| crystal | symmetry | method | small-sphere absorption in water over the 400–700 nm range [μm²/μm³] | small-sphere absorption in water over the 700–1350 nm range [μm²/μm³] |
|---|---|---|---|---|
| monoclinic Y₂CaSrSe₄ | #10 | r²SCAN+rVV10 | 11 | 34 |
| HfAu4 | I4/m | r²SCAN | 13 | 3.2 |
| cubic FeCoNi₄S₈ | #216 | r²SCAN | 18 | 5.9 |
| rhombohedral Ru₃CoCe₂ | #166 | r²SCAN | 10 | 2.6 |
| tetragonal Zn₈Ir₄La | #139 | r²SCAN | 20 | 5.6 |
| hexagonal ScBC | #194 | r²SCAN | 17 | 5.9 |
| SrMgIn6 | P4/mmm | r²SCAN | 13 | 3.5 |
| Ca2Pt4Ge3Sb | P-4m2 | r²SCAN | 28 | 5.0 |
| orthorhombic Nb₁₄TiZr | #65 | r²SCAN | 14 | 3.6 |
| orthorhombic Y₄CN | #74 | r²SCAN | 22 | 10 |
| PdCuAu2 | Fm-3m | r²SCAN | 24 | 5.0 |
| monoclinic Ga₂IrCa₈ | #12 | r²SCAN | 27 | 6.6 |
| tetragonal CuNdSb₂ | #129 | r²SCAN | 13 | 6.3 |
| trigonal In₃Pt₂ | #164 | r²SCAN | 13 | 6.5 |
| tetragonal Cu₆BaAs₂ | #123 | r²SCAN | 21 | 8.9 |
| tetragonal Bi₂Ga₂In | #127 | r²SCAN+rVV10 | 4.9 | 1.6 |
| cubic Ga₆Ir₇Sc₄ | #229 | r²SCAN | 9.5 | 7.0 |
| La2YPt4Ge3 | P-4m2 | r²SCAN | 16 | 8.0 |
| orthorhombic NH₄InI₃ | #25 | r²SCAN+rVV10 | 5.0 | 18 |
| tetragonal Y₃Te₂S | #139 | r²SCAN+rVV10 | 29 | 9.2 |
| La4Pd3Bi8 | P-4m2 | r²SCAN+rVV10 | 20 | 6.7 |
| orthorhombic Al₂GaRhSc₃Si₂ | #38 | r²SCAN | 10 | 4.0 |
| La2Ru3B5 | C2 | r²SCAN | 12 | 4.4 |
| rhombohedral UNH | #166 | r²SCAN | 8.4 | 13 |
| tetragonal AlY₂LiO | #123 | r²SCAN | 19 | 5.8 |
| rhombohedral ZnCu₂La | #166 | r²SCAN | 25 | 4.7 |
| monoclinic RhNi₂Si₂ | #12 | r²SCAN | 14 | 5.9 |
| monoclinic Sc₄GeTe₂Se | #10 | r²SCAN | 16 | 9.4 |
| tetragonal Pt₄Ir | #87 | r²SCAN | 8.8 | 1.6 |
| orthorhombic PtNiFeTa | #47 | r²SCAN | 9.4 | 3.3 |
| rhombohedral Bi₂AuTe | #166 | r²SCAN+rVV10 | 9.0 | 1.6 |
| orthorhombic Ga₂CuRh | #67 | r²SCAN | 10 | 2.7 |